Computed values

| Compound | Symmetry | Case | Theory | Remark | Result |
|---|---|---|---|---|---|
| PbAs2Te4 | R-3m | - | HSEsol | - | calculated E_gap 0.72 eV |
| NbMo2Pt | P4/mmm | - | LAK | - | formation enthalpy -0.17 eV atom⁻¹ |
| La2In2TeSe3 | Pm | - | PBEsol | - | GH 35.04 GPa; VRH-averaged elastic modulus E 88.24 GPa; ν_VRH 0.259; polycrystalline longitudinal sound velocity 3.977 km/s; speed of sound (shear waves, polycrystal) 2.268 km/s; Debye temperature (elastic) 251.5 K |
| IrPtSi2 | Pmc21 | - | PET-OMat-S (machine-learned potential) | - | GH 84.25 GPa; VRH-averaged elastic modulus E 221.1 GPa; ν_VRH 0.312; polycrystalline longitudinal sound velocity 4.995 km/s; speed of sound (shear waves, polycrystal) 2.611 km/s; Debye temperature (elastic) 353.4 K |
| Ti6InSn | Pm-3 | - | r2SCAN | without LO-TO splitting | maximum zone-center phonon frequency (no LO-TO splitting) 328 1/cm |
| Zn2Si2PAs3 | C2 | +2% biaxial strain in the (001) plane | PET-OMat-S (machine-learned potential) | - | volume 22.0 A^3/atom |
| LiCaAs | P-6m2 | - | r2SCAN+D3(BJ) | - | conduction-band effective mass 0.62 m₀ |
| TeAsCl | P63mc | +1.2% uniaxial strain along [1-100] | HSE06+D3 | - | mean strain normal to the load axis -0.265 % |
| FeRu3Ga12 | Amm2 | - | HISS | - | calculated E_gap 0.91 eV |
| LaPtIn3 | I4mm | -2% biaxial strain in the (001) plane | HSE06 | - | volume 24.7 A^3/atom |
| Ge3Sc2SeTe5 | R3m | - | rVV10 | - | lowest ω_opt(Γ) (< 0 if imaginary) 23.52 1/cm |
| Na2Ag2TiS4 | C222 | - | HSE06 | - | calculated E_gap 2.19 eV |
| ScZrV2Bi2 | I4mm | - | SCAN+rVV10 | - | formation enthalpy -0.29 eV atom⁻¹ |
| Mg3HgSe2Te2 | P3m1 | - | HSE12 | - | conduction-band effective mass 0.15 m₀ |
| Sc4YAlN6 | Amm2 | - | r2SCAN | - | orientationally averaged effective hole mass (harmonic average) 0.430 m₀ |
| ZrHfAg | P4/nmm | - | r2SCAN | - | c-axis resistivity–mean free path product 18.19 10⁻¹⁶ Ω m² |
| BeAg2GeS4 | I-4 | +1.12% shear strain between [110] and [001] | PBEsol | - | calculated E_gap 1.34 eV |
| KH2I | P21/m | - | rVV10 | - | lowest ω_opt(Γ) (< 0 if imaginary) -219.5 1/cm |
| RbNaBr2 | R-3m | - | BEEF-vdW | - | GH 8.11 GPa; VRH-averaged elastic modulus E 20.62 GPa; elastic tensor component C11 23.57 GPa; elastic tensor component C12 10.20 GPa; elastic tensor component C13 10.62 GPa |
| Ta2NbCo6Cu3 | Immm | - | PBEsol | - | volume 12.0 A^3/atom |
| Cd2Zn2S3Se | Cmm2 | - | LDA | - | formation enthalpy -0.73 eV atom⁻¹ |
| TiNiPd2 | P4/mmm | at 9 GPa | HSE06 | - | volume 13.1 A^3/atom |
| Sc2Te3 | R-3c | - | PET-MAD-S 1.6 (machine-learned potential) | - | bulk modulus B0 50 GPa |
| SrHe2TiF6 | Fm-3m | on the lattice of CaHe2TiF6 | LDA | without LO-TO splitting | maximum zone-center phonon frequency (no LO-TO splitting) 752 1/cm |
| PH4Br | P4/nmm | +4.5% shear strain between [100] and [001] | LDA | - | ΔE vs. the undeformed cell 1.627 meV per atom; shear stress τ 1.020 GPa |
| NaHSe | P21/m | - | HSE06 | - | unit cell dimension a 4.104 angstrom; cell length b 4.716 angstrom; c-axis lattice parameter 6.207 angstrom; mass per unit volume 2.893 g/cm3; average nearest-neighbor distance 1.887 angstrom; conventional-cell β 100.2 ° |
| NaLi2LaSb2 | P-3m1 | - | r2SCAN | - | conduction-band effective mass 0.41 m₀ |
| LaZnIn2 | P4/mmm | - | PET-OMat-S (machine-learned potential) | - | bulk modulus B0 48 GPa |
| Mn6Al2GaSi3 | Immm | - | PBEsol | - | bulk modulus B0 177 GPa |
| Mn2Co4In3Ga3 | I4/mmm | - | vdW-DF-cx | doubtful: it includes the strain energy of another functional's geometry | formation enthalpy 0.06 eV atom⁻¹ |
| Y2HfTi3Ir4 | C222 | - | r2SCAN | without LO-TO splitting | maximum zone-center phonon frequency (no LO-TO splitting) 321 1/cm |
| RbCdSbBr3Cl3 | P1 | - | r2SCAN+SOC | - | conduction-band effective mass 1.28 m₀ |